First-principles data

## In$_{6}$GaSn$_{2}$ [No. 12]
DFT (r2SCAN) results
remark: doubtful
average DOS within approximately ±0.2 eV of the Fermi level: 0.399 states/eV per atom

## PdCuSn$_{4}$ [No. 69], neutral Sn vacancy (V$_\text{Sn}$), 24-atom cell
r2SCAN+D3(BJ)-ATM results
average DOS within approximately ±0.4 eV of the Fermi level: 0.401 states/eV per atom

## InAlPSb [No. 156], neutral Al self-interstitial (Al$_\text{i}$), 36-atom cell
r2SCAN+SOC results
average DOS within approximately ±0.4 eV of the Fermi level: 0.209 states/eV per atom

## WMo$_{4}$S$_{4}$Se$_{6}$, Te atom occupying a Se lattice site (Te$_\text{Se}$) (site 1 of 6) in a sheet, 1 in 12
DFT (r2SCAN) results
calculated widest gap in the density of states around E$_{F}$: 1.610 eV
calculated HOMO-LUMO energy gap ΔE$_{HL}$: 1.610 eV

## ScNiAl2, (001) film, about 13 Å thick, with Ga for the outermost Al
HISS results
WF: 4.3 eV

## LaFeAl11 [P-1], neutral La-on-Al antisite (next to 8 Al and 1 Fe), 26-atom cell
HISS results
average DOS within approximately ±0.4 eV of the Fermi level: 0.357 states/eV per atom

## Rb$_{2}$BaSn$_{2}$Se$_{4}$ [No. 12]
DFT (r2SCAN) results
enthalpy of formation: -1.2 eV per atom

## NbW$_{3}$S$_{6}$Se$_{2}$ [No. 187]
rev-vdW-DF2 results
average DOS within approximately ±0.4 eV of the Fermi level: 0.230 states/eV per atom

## rhombohedral InGaAl2P4 (indium gallium aluminum phosphide) [R3m], neutral gallium-site vacancy, 32-atom supercell, referenced to the pure elements
DFT (LDA) results
remark: doubtful: it includes the strain energy of another functional's geometry
E$_{f}$: 4.4 eV

## Y$_{2}$ZnO$_{4}$ [No. 12]
hybrid DFT (HSE06) results
calculated widest gap in the density of states around E$_{F}$: 4.659 eV
calculated HOMO-LUMO energy gap ΔE$_{HL}$: 4.659 eV

## Nb$_{2}$W$_{2}$S$_{7}$Te [No. 156], neutral Te on the S site (Te$_\text{S}$) (site 1 of 7), 36-atom cell, from the pure elements
rVV10 results
E$_{f}$: 1.5 eV

## Pd$_{13}$Ni$_{2}$ [No. 2]
MEAM (force field) results
modulus of rigidity (Hill average): 51.29 GPa
E$_{VRH}$: 141.4 GPa
Hill-averaged Poisson ratio: 0.378
longitudinal acoustic velocity (polycrystalline average): 4.750 km s⁻¹
polycrystalline transverse sound velocity: 2.103 km s⁻¹
Debye characteristic temperature from elastic data: 290.9 K